Within r2SCAN meta-GGA, the (105) surface of Ta5Mo4Co in P4/mmm is found to have a γ_surf of 2.84 J m-2.
Within r2SCAN meta-GGA, the (110) surface of La2Pt3Ge in Pmm2 is found to have a γ_surf of 1.02 J m-2.
Within r2SCAN meta-GGA, Th2Ni5B4 in C2/m, #12 is found to have an elongation of the crystal's equilibrium form of 1.14, an ECS flatness of 1.05, an area fraction of the dominant facet family in the Wulff shape of 25 %, a weighted surface energy of the Wulff shape of 1.919 J m-2, a nanoparticle formation energy (size 5 nm) of -0.337 eV/atom and a degree of sphericity of the equilibrium crystal habit of 0.94.
Within r2SCAN+rVV10, KPb3Te4 in Cmmm, #65 is found to have a ρ of 6.98 g/cm3, a formation energy with respect to competing phases of 73 meV/atom, an atomization energy per atom of 3.08 eV/atom and a DOS(EF) of 0.71 per eV per atom.
ZnAl4As4Se in R3m was studied in r2SCAN+rVV10, where its ECS flatness equals 1.
NiIn15Sb8P8 in C2 was studied in r2SCAN+rVV10, where its B0 equals 56 GPa.
InGaAsP in R3m, #160 was studied in r2SCAN+rVV10, where its B0 equals 70 GPa.
SrSiO3 in Pm-3m was studied in derived from a search for surface states (r2SCAN), where its surface-to-bulk band gap ratio (semilocal DFT) equals 96 %.